Simulation summary

The reaction Ru(tmm)(CO)3 → C7H5O3Ru* + H* (by C-H scission; Ru(tmm)(CO)3 = tricarbonyl(trimethylenemethane)ruthenium) at a full inhibitor layer of 1,3-dimethylimidazol-2-ylidene (bound by IMe → C5H7N2* + ½ H2; 3.8 per nm²), less one molecule per cell, on pristine Ru(0001) (1.57 nm² cell) was studied in rev-vdW-DF2//r2SCAN+rVV10 (remark: not checked against measurements), where its ΔE_r for forming the adsorbed products from the non-interacting reactants equals -0.66 eV.